Ba2Sr3Ca5 (C2/c) by DFT-r2SCAN → mean Bader basin volume V<sub>Bader</sub> of Ba 48.8 Å^3, mean Bader basin volume V<sub>Bader</sub> of Sr 46.7 Å^3, mean Bader basin volume V<sub>Bader</sub> of Ca 56.8 Å^3
CaLa2SnO6 (R-3) by DFT-r2SCAN → mean Bader basin volume V<sub>Bader</sub> of Ca 11.0 Å^3, mean Bader basin volume V<sub>Bader</sub> of La 19.3 Å^3, mean Bader basin volume V<sub>Bader</sub> of Sn 9.6 Å^3, mean Bader basin volume V<sub>Bader</sub> of O 14.2 Å^3
CoSbS (P2<sub>1</sub>3, #198) by DFT-r2SCAN → mean Bader basin volume V<sub>Bader</sub> of Co 11.5 Å^3, mean Bader basin volume V<sub>Bader</sub> of Sb 19.9 Å^3, mean Bader basin volume V<sub>Bader</sub> of S 18.2 Å^3
Cr<sub>23</sub>C<sub>6</sub> (Fm-3m, #225) by DFT-r2SCAN → mean Bader basin volume V<sub>Bader</sub> of Cr 10.8 Å^3, mean Bader basin volume V<sub>Bader</sub> of C 10.0 Å^3
Rb2Tl2Te2S (C2/m) by r2SCAN+rVV10 → mean Bader basin volume V<sub>Bader</sub> of Rb 31.0 Å^3, mean Bader basin volume V<sub>Bader</sub> of Tl 32.0 Å^3, mean Bader basin volume V<sub>Bader</sub> of Te 53.0 Å^3, mean Bader basin volume V<sub>Bader</sub> of S 34.7 Å^3
RhIr<sub>7</sub> (Fm-3m, #225) by DFT-r2SCAN → mean Bader basin volume V<sub>Bader</sub> of Rh 12.7 Å^3, mean Bader basin volume V<sub>Bader</sub> of Ir 14.4 Å^3
Fr<sub>3</sub>TlO<sub>2</sub> (P2<sub>1</sub>/m, #11) by r2SCAN+rVV10 → mean Bader basin volume V<sub>Bader</sub> of Fr 41.7 Å^3, mean Bader basin volume V<sub>Bader</sub> of Tl 39.7 Å^3, mean Bader basin volume V<sub>Bader</sub> of O 17.0 Å^3
VW3Mo4 (Pmmm) by DFT-r2SCAN → mean Bader basin volume V<sub>Bader</sub> of V 10.8 Å^3, mean Bader basin volume V<sub>Bader</sub> of W 16.6 Å^3, mean Bader basin volume V<sub>Bader</sub> of Mo 15.7 Å^3